Compound  Symmetry  Case  Functional  Remark  Result  experiment
K4NbO12Ta3  Im-3m  +2% biaxial strain in the (111) plane  MACE-MPA-0 (machine-learned potential)  -  strain energy per atom 10.26 meV/atom; ⟨σ∥⟩ (tension positive) 6.157 GPa  -
Cs2MgPb  Cmcm  -  HSE06  -  theoretical Eg^dir 0.364 eV  -
AlGaN2  Cm  +1.5% biaxial strain in the (100) plane  PBEsol  -  direction-averaged hole mass mh (harmonic mean) 0.528 m_0; strain energy per atom 6.420 meV/atom; ⟨σ∥⟩ (tension positive) 6.236 GPa  -
AlInN2  P-4m2  at 2 GPa  GLLB-SC  -  theoretical Eg^dir 2.304 eV  Al0.5In0.5N (alloy, wurtzite, P63mc): optical gap = 2.56 eV (film, sputtered on sapphire, degenerate n-type 10^20-10^21 cm-3, Burstein-Moss shifted)
MgPb2SSeTe  Cm  -  PBEsol  -  S-wave velocity of the polycrystalline material 1.802 km s⁻¹; Debye temperature from elastic constants 200.6 K  -
C8H18As2O4  C2/m  -  r²SCAN+D4  -  V/N 11 Å3/atom  -
Fe7Pd9  I4/mmm  -0.5% biaxial strain in the (110) plane  HSE06  not the ground state  theoretical energy gap 0.0 eV  -
LiCrSe2  R-3m  -  PBEsol  -  bulk elastic modulus 56 GPa  -